Calculated properties

SCAN run on ordered W₀.₅Mo₀.₅Se₂, sheet, at the lattice parameters of WMoS₄ finished: ionization potential = 5.2 eV
r2SCAN run on Co₃Cu₂ in #164 finished: mean density of states in a window of roughly ±0.2 eV centred on EF = 0.548 states/eV per atom, spin polarization ratio near the Fermi energy = -49.56 %, highest spin moment of any atom = 1.785 Bohr magnetons